{"compound": "BaCaO2", "space_group": "No. 123", "method": "rigid-ion Morse (force field)", "shear modulus (Hill average) [GPa]": 38.38, "Young's modulus (Hill average) [GPa]": 97.63, "energy of mixing from BaO and CaO in the Fm-3m structure [meV/atom]": 187.1, "Poisson's ratio (Hill average)": 0.272, "longitudinal speed of sound in a polycrystal [km/s]": 4.963, "transverse speed of sound in a polycrystal [km/s]": 2.777}
{"compound": "SrTaIr2Al", "space_group": "No. 119", "system": "(100)-oriented surface, thickness t = 8.4 Å", "method": "PBEsol", "surface energy [J/m2]": 1.65}
{"compound": "LaY2O4I", "space_group": "No. 123", "method": "PBEsol", "volume [Å³/atom]": 18.5}
{"compound": "PtAu5Ag4", "space_group": "No. 123", "system": "(110)-oriented surface, thickness t = 8.1 Å", "method": "r2SCAN", "work function [eV]": 4.73}
{"compound": "MgCd3Zn2S6", "space_group": "P31m", "method": "PBEsol", "lowest optical phonon at the zone centre (negative if imaginary) [cm⁻¹]": 54.45}
{"compound": "VCu8", "space_group": "I4/mmm", "method": "r2SCAN", "remark": "not the ground state", "formation energy [eV/atom]": 0.08}
{"compound": "Nb2In5", "space_group": "No. 127", "method": "r2SCAN", "density of states within about 0.4 eV of the Fermi level [states/eV per atom]": 0.412}
{"compound": "Cd3Hg2Se5", "space_group": "No. 8", "system": "Mg(Cd) center (site 2 of 2), substituted fraction x = 1/9", "method": "r2SCAN", "lattice constant a [Å]": 7.513, "lattice constant b [Å]": 21.73, "lattice constant c [Å]": 4.348, "mean distance from the doped site to its 4 nearest neighbours [Å]": 2.583, "change in volume per atom [%]": -0.610}
{"compound": "Pb4SnSe5", "space_group": "No. 71", "system": "(100)-oriented surface, thickness t = 8.6 Å", "method": "r2SCAN", "surface energy [J/m2]": 0.27}
{"compound": "ZnCd5Se3Te3", "space_group": "No. 6", "method": "M06-SX", "calculated band gap [eV]": 1.14}
{"compound": "CaAg3Ga2", "space_group": "P6/mmm", "method": "r2SCAN", "density of states within about 0.4 eV of the Fermi level [states/eV per atom]": 0.372}
{"compound": "sodium yttrium oxide", "space_group": "No. 15", "system": "neutral v(O) center (6-fold site), supercell size: 32 atoms, reference: pure elements", "method": "r2SCAN", "formation energy [eV]": 7.12}